Computed values

According to r2SCAN+U, rhombohedral YCu$_3$AlTc$_3$O$_{12}$ [R$\bar{3}$, rhombohedral] has a shear modulus of 105 GPa and a Young's modulus of 274 GPa.